When MoSe2 (P63/mmc) is measured, the static permittivity is 20 (in the basal plane). Calculations on 2H-molybdenum diselenide (space group P63/mmc, no. 194) with r2SCANh yield a static relative permittivity of 11.9.